Computed values

Calculations on F_O–S_O in monoclinic HfO2 (P21/c) (charge +1, on the O site with 3 Hf at 2.04 to 2.14 Å, atom: S with 5 Hf at 2.38 to 3.20 Å, 1 F at 2.65 Å and 7 O at 2.72 to 3.02 Å, part of the defect) with r2SCAN yield a S Bader charge q (ground state) of -1.11 e.
With optB88-vdW//rev-vdW-DF2, we obtain for AlF(N(CH3)2)3 adsorbed on the mixed Al–Ir termination of IrAl(110) (remark: the same calculation in rev-vdW-DF2 missed its lab check) an E_f [Al(s)/CH4(g)/NH3(g)/HF(g)/H2(g) references] of 0.31 eV.
With r2SCAN, we obtain for a single H trapped at an O vacancy in amorphous In–Ga–O with an In:Ga cation ratio of 1:5 (charge 0, with H bonded to Ga at 1.57 Å, and 2.66 Å from the nearest O) (remark: a learned potential made the glass) a net Bader charge of H of -0.41 e.
With transition-state theory on optB88-vdW//r2SCAN+rVV10, we obtain for the reaction Zr(NMe2)4 → C8H23N4Zr* + H* (by C-H scission; Zr(NMe2)4 = tetrakis(dimethylamido)zirconium) at a full inhibitor layer of butanethiol (bound by BuSH → C4H9S* + ½ H2; 6.1 per nm²) on bare Cu(111) (1.48 nm² cell, gas at 10 Pa) (remark: not checked against measurements; a surface atom is drawn up, over an unknown barrier; from a constrained structure, not a true saddle; the final products' energy is unknown; with estimated vibrations) a log10(net TOF / s⁻¹) at 150 °C, without competing reactions of -31.3, a log10(net TOF / s⁻¹) at 250 °C, without competing reactions of -26.2 and a log10(net TOF / s⁻¹) at 350 °C, without competing reactions of -22.7.
Calculations on an S atom (bonded to 2 H, and to Mo of the surface) of intact adsorbed H2S on Mo(110), with half a layer of O in threefold hollows (2×1) (coverage 0.89 per nm²) with PBEsol ΔSCF on r2SCAN+rVV10 geometries (remark: at best metastable, as a reacted form is lower) yield a S 2p3/2 core-electron binding energy (CEBE) from EF on a scale anchored to one measured line of 164.04 eV.
With transition-state theory on ωB97M-V//PBE0-D3(BJ), we obtain for the gas-phase reaction SnMe3(NHEt) → SnHMe3 + HN=CHMe (remark: not checked against measurements) a log10 k∞ (s⁻¹) at 200 °C of -14.3, a log10 k∞ (s⁻¹) at 300 °C of -9.5 and a log10 k∞ (s⁻¹) at 400 °C of -6.1.
With r2SCAN+rVV10 with HSE06 band edges, we obtain for Te on S's site in 2H-MoS2 (P63/mmc) (with the pure elements as reservoirs) (remark: not converged with the cell's size; not checked against measurements) a formation energy for EF in the middle of the band gap of 1.25 eV and a favoured charge state with the Fermi energy at the middle of the band gap of 0.00 e.
With HSE06 (relaxed in HSE06), we obtain for hydrogen interstitial (H_i) in a-In-Ga-Zn-O with In:Ga:Zn = 5:1:6 (mean over sites) (remark: a learned potential made the glass; not checked against measurements; leaves out levels buried in the valence band, so may be too shallow; some of its traps are shallow in r2SCAN, and may ionise in a larger cell) a filled Kohn-Sham defect level relative to the conduction band minimum (charge -1, as a hydroxyl beside two trapped electrons) of -0.81 eV.
With r2SCAN-D4//ωB97X-D3(BJ), we obtain for the pre-reaction complex for MoO2Br2 + SiH3NHSiH3 → MoO(N(SiH3)2)(OH)Br2 in the gas phase (singlet; second reactant: a molecular model of an imide bridge; surface modeled: silicon nitride) (remark: not checked against measurements) an enthalpy relative to the separated reactants at 298 K of -29.0 kJ/mol.
With HSE06 on r2SCAN geometries, we obtain for a Zn atom (bonded to 4 O; 2.49 Å from the defect) at interstitial H (charge +1; as a hydroxyl; nearest metals Zn at 2.5 Å, Zn at 2.5 Å, In at 2.8 Å, In at 2.9 Å and In at 3.1 Å) in a-InZnO (In:Zn = 1:1) (remark: such values missed their lab check; a learned potential made the glass) a ⁶⁷Zn quadrupole coupling constant (C_Q) of 20.4 MHz.
Calculations on an O atom (bonded to 2 In, 1 Ga and 1 Zn; 3.66 Å from the defect) at interstitial H (charge -1; as a hydroxyl; nearest metals Ga at 2.5 Å, In at 2.6 Å, In at 2.7 Å, Ga at 2.8 Å and In at 3.1 Å) in amorphous oxide with a metal composition of In:Ga:Zn = 4:1:1 with LAK on r2SCAN geometries (remark: such values missed their lab check; a learned potential made the glass; metals trap two of the electrons, and in HSE06 such forms are almost never as stable as charge +1; includes a lasting rearrangement of the glass) yield a C_Q (e²qQ/h) of ¹⁷O of 2.72 MHz.
Calculations on the gas-phase dissociation PbH3 → PbH2 + H with ωB97M-V//ωB97X-D3(BJ) (remark: not checked against measurements) yield a bond dissociation energy D_0 of 1.37 eV.
Calculations on wurtzite ZnO alloyed with Cd at 8.33% of the cation sites (stress-free, one quasi-random Zn44Cd4O48 cell, single domain) with HSE06 (remark: the same calculation in r2SCAN+rVV10 missed its lab check) yield a 33 component of the piezoelectric strain tensor d of 11.1 pm/V, a 31 component of the piezoelectric strain tensor d of -5.3 pm/V, a 15 component of the piezoelectric strain tensor d of -10.9 pm/V and a thin-film piezoelectric coefficient d33,f along c, substrate-clamped of 5.75 pm/V.
With r2SCAN+rVV10, we obtain for layered hexagonal (held flat) AlN with Hf on 12.5% of the cation sites and compensating vacancies on 4.17% of the cation sites (stress-free, one quasi-random Al40Hf6N48 cell) a V per cation of 20.53 Å3 and a c/a ratio of 1.267.
Calculations on dissociative ionization of gas-phase MoF2Cl3 by electron impact to give MoF2Cl2⁺ + Cl + 2e⁻ with CCSD(T)//ωB97X-D3(BJ) (remark: not checked against measurements; some of this molecule's thresholds have a large triples correction) yield a 0 K thermochemical threshold energy of 11.34 eV.
Calculations on the reaction Ni(CH2CHCH2)Cp(g) + 23 Al(CH3)2Cl(g) → NiAl3(s) + 17/2 AlCp(g) + 23/2 Al(CH3)Cl2(g) + 71/2 H2(g) with RPBE//rev-vdW-DF2 (remark: this method missed its lab check, putting depositions too far uphill) yield a ΔE_elec of reaction of 27.08 eV, a free energy of reaction, ΔGr, at 200 °C and a partial pressure of 1 bar for each gas of 8.18 eV, a free energy of reaction, ΔGr, at 300 °C and a partial pressure of 1 bar for each gas of 5.42 eV and a free energy of reaction, ΔGr, at 400 °C and a partial pressure of 1 bar for each gas of 2.60 eV.
Calculations on gaseous Mn(CO)4⁺ (quintet, cation of: tetracarbonylmanganese) with ωB97M-V//ωB97X-D3(BJ) (remark: the singlet is spin-contaminated, so the true gap may differ much; a ground state's spin is unsure) yield an electronic energy of the S = 0 state relative to the S = 2 state of 0.43 eV.
With B2GP-PLYP-D3(BJ)//ωB97X-D3(BJ), we obtain for the gas-phase dissociative ionization e⁻ + BMeEt → BEt + CH3⁺ + 2 e⁻ (remark: not checked against measurements) a 0 K thermochemical threshold energy of 13.06 eV.
Calculations on the gas-phase dissociation TaMeCl3⁻ → TaMeCl2 + Cl⁻ with ωB97M-V//ωB97X-D3(BJ) (remark: not checked against measurements; a ground state's spin is unsure) yield a fragmentation energy at 0 K of 2.53 eV.
With HSE06, we obtain for Na_i in zinc-blende AlP (F-43m) (with the pure elements as reservoirs) (remark: a lower state may be missing; not checked against measurements) a formation energy for EF in the middle of the band gap of 1.10 eV, a favoured charge state with the Fermi energy at the middle of the band gap of 1 e and a formation energy at the VBM for charge state +1 of -0.04 eV.
With r2SCAN + defect scattering theory, we obtain for off-center C on Al's site in Al4Ca (I4/mmm) (the 4e Al site) (remark: not checked against measurements; a host atom left its site as it relaxed; may depend on the cell's size) an isotropic average of the dilute-limit defect resistivity per at.% of 60.0 μΩ cm per at.%, a specific residual resistivity along the a axis (dilute limit) of 34.7 μΩ cm per at.% and a c-axis residual resistivity per atomic percent in the dilute limit of 111 μΩ cm per at.%.
Calculations on the pre-reaction complex of the gas-phase oxidative addition Co(CO)2(NO) + H2O → CoH(OH)(CO)2(NO) (singlet) with r2SCAN-D4//ωB97X-D3(BJ) (remark: not checked against measurements; spin-contaminated) yield an enthalpy relative to the separated reactants at 298 K of -58.6 kJ/mol.
Calculations on the gas-phase reaction PH2(OSiMe3) → PH2 + OSiMe3 with PBE0-D3(BJ) (remark: not checked against measurements) yield a BDE at 298 K of 370.7 kJ/mol and a ΔrS(298 K, 1 bar) of 164 J/(mol K).
Calculations on N on Si's site next to interstitial O in diamond cubic Si (Fd-3m) (charge 0, C1 symmetry, local vibrational mode: the highest of 4, an asymmetric Si-O-Si stretch) with RPBE at r2SCAN's lattice yield a harmonic vibrational frequency (64-site supercell, single k-point) of 1037 1/cm.
Calculations on polar orthorhombic (Pca21) ZrO2 with Ca on 3.12% of the cation sites and Ta on 6.25% of the cation sites (stress-free, one quasi-random Zr29Ta2CaO64 cell, single domain, axis 1 the long one and 3 along the polarization as counted from fluorite) with PBEsol (remark: not checked against measurements) yield an elastic stiffness C11 of 356 GPa, an elastic stiffness C22 of 367 GPa, an elastic stiffness C33 of 355 GPa, an elastic stiffness C23 of 123 GPa, an elastic stiffness C13 of 109 GPa and an elastic stiffness C12 of 142 GPa.
Calculations on a Si dangling bond (backed by three Si, a centre of the Pb family) near the interface of SiO2 on Si0.75Ge0.25(110) coherently strained to Si (0.7 Å into the Si0.75Ge0.25 from interface 2, total charge 0, reaction: Si-H → bare Si + H in a nearby bond) with r2SCAN (remark: one path at one site in one model; the same calculation in HSE06 missed its lab check) yield an Ea,fwd of 2.64 eV, an activation energy of the reverse reaction of 0.67 eV and a reaction energy of 1.97 eV.
Calculations on hcp Ru(10-10) surface covered by a thin Si3N4 layer quenched from the melt (layer of 46 atoms per nm², mean of 2 samples, cut with its top layer 0.78 Å above the next, 92 Å² surface cell) with LAK + Boltzmann transport (remark: the same calculation in r2SCAN missed its lab check; a learned potential made the layer) yield a surface diffuseness 1 − p (0 = fully specular) of 0.805, a (ρ_film − ρ0)·t/2 for a thick film with two identical surfaces, averaged over current directions of 5.44 μΩ cm nm, a thickness-normalised excess resistivity Δρ·d for one surface of a thick film, current in the [1-210] direction of 7.26 μΩ cm nm and a thickness-normalised excess resistivity Δρ·d for one surface of a thick film, current in the [0001] direction of 3.63 μΩ cm nm.
Calculations on a Zn atom (bonded to 4 O; 3.27 Å from the defect) at an O vacancy holding one H (charge +1; as H on metal; the missing O was bonded to 2 In and 1 Ga; nearest metals Ga at 1.9 Å, In at 2.4 Å, In at 2.9 Å, Zn at 3.3 Å and Zn at 4.0 Å) in low-density amorphous InGaZnO4 (4.75 g/cm³) with HSE06 on r2SCAN geometries (remark: such values missed their lab check; a learned potential made the glass) yield a ⁶⁷Zn quadrupole coupling constant (C_Q) of 42.9 MHz.
Calculations on the band of the bend of OH bonded to Zr (3 modes per cell) on hydroxylated (-111) face of monoclinic-phase ZrO2 with singly coordinated OH at 2.3 nm⁻², bridging OH at 2.3 nm⁻² and molecular H2O at 2.3 nm⁻² (1.3 nm² cell) with rev-vdW-DF2 (remark: not checked against measurements) yield an out-of-plane IR intensity per cell of 40 km/mol.
Calculations on surface-bound CH3NC(CH2)NCH3 on IrSi (011) in the b < a < c axis setting, Si-terminated with optB88-vdW//rev-vdW-DF2 (remark: the same calculation in rev-vdW-DF2 missed its lab check) yield a formation energy relative to CH4(g), NH3(g) and H2(g) of 3.39 eV.
Calculations on an isolated pair of neutral Ca and Ge atoms (lowest electronic state found, spin-unrestricted) with scalar-relativistic Hartree-Fock (remark: unlike r2SCAN's) yield a net number of unpaired electrons at 0.25 Å of 4, a net number of unpaired electrons at 0.9 Å of 4 and a net number of unpaired electrons at 1.8 Å of 2.
With r2SCAN-D4//ωB97X-D3(BJ), we obtain for the gas-phase dissociative ionization e⁻ + GaMe2(SMe) → GaMe2⁺ + SMe + 2 e⁻ (remark: not checked against measurements) a 0 K thermochemical threshold energy of 9.49 eV.